SnSrSe2 [R-3m, #166] by r2SCAN+rVV10 -> smallest principal value of the conduction-band effective mass tensor 0.20 m₀, electron effective mass in the heaviest direction 0.71 m₀, electron density-of-states effective mass 0.28 m₀, vertical energy gap from the conduction band edge to the next band up 1.17 eV, smallest vertical gap to the next band up among states near the conduction band edge 1.09 eV, abs(E_c↑ − E_c↓) 0.00 eV
InScSe2 [R-3m, #166] by r2SCAN+rVV10 -> smallest principal value of the conduction-band effective mass tensor 0.69 m₀, electron effective mass in the heaviest direction 3.59 m₀, vertical energy gap from the conduction band edge to the next band up 0.49 eV, smallest vertical gap to the next band up among states near the conduction band edge 0.03 eV, abs(E_c↑ − E_c↓) 0.00 eV, smallest principal effective mass of holes 0.11 m₀
Zn2CuLuTe4 [R3m, #160] by r2SCAN+rVV10 -> smallest principal value of the conduction-band effective mass tensor 0.35 m₀, electron effective mass in the heaviest direction 1.90 m₀, vertical energy gap from the conduction band edge to the next band up 1.25 eV, smallest vertical gap to the next band up among states near the conduction band edge 1.19 eV, abs(E_c↑ − E_c↓) 0.00 eV, smallest principal effective mass of holes 0.16 m₀
ordered MgSe0.75S0.25 [R3m, #160] by r2SCAN+rVV10 -> smallest principal value of the conduction-band effective mass tensor 0.36 m₀, electron effective mass in the heaviest direction 1.79 m₀, vertical energy gap from the conduction band edge to the next band up 0.73 eV, smallest vertical gap to the next band up among states near the conduction band edge 0.69 eV, abs(E_c↑ − E_c↓) 0.00 eV, smallest principal effective mass of holes 0.95 m₀
PdSrO3 [Pnma, #62] by r2SCAN+rVV10 -> smallest principal value of the conduction-band effective mass tensor 1.82 m₀, electron effective mass in the heaviest direction 2.07 m₀, vertical energy gap from the conduction band edge to the next band up 0.30 eV, smallest vertical gap to the next band up among states near the conduction band edge 0.00 eV, abs(E_c↑ − E_c↓) 0.00 eV, smallest principal effective mass of holes 1.83 m₀
chalcopyrite cadmium silicon diarsenide by r2SCAN+rVV10 -> smallest principal value of the conduction-band effective mass tensor 0.08 m₀, electron effective mass in the heaviest direction 0.09 m₀, vertical energy gap from the conduction band edge to the next band up 0.23 eV, smallest vertical gap to the next band up among states near the conduction band edge 0.16 eV, abs(E_c↑ − E_c↓) 0.00 eV, smallest principal effective mass of holes 0.17 m₀